Computed values

At the ωB97X-D3(BJ) level, gaseous PtH(PH2)Cl2(CO) (remark: a species has a lower, rearranged form) shows an electric dipole moment of 6.35 D. At the ωB97M-V without VV10//ωB97X-D3(BJ) level, gaseous Ru(PF3)5 (name: pentakis(trifluorophosphine)ruthenium) shows an electric dipole moment of 0.02 D. At the ωB97X-D3(BJ) level, gaseous Ti(CH3)(NH2)Cl2 shows an electric dipole moment of 2.90 D. According to rev-vdW-DF2, gaseous Fe(C7H3N2)(C5H5) (C7H3N2 has SMILES N#CC1=CC=CC1=C=[N-]) (from the crystal with space group P21/m, 2 formula units per primitive cell) has an electric dipole moment of 7.60 D, a smallest harmonic vibrational wavenumber ν̃_min of 36 1/cm and an average Fe–C bond length of 2.034 angstrom.